First-principles data

LaNiSb in I41md, no. 109 by r²SCAN -> λ_dip (reflectance) 460 nm, R at the reflectance dip 34 %
Sr2ZnGa3 in Fmmm, no. 69 by r²SCAN -> λ_dip (reflectance) 470 nm, R at the reflectance dip 22 %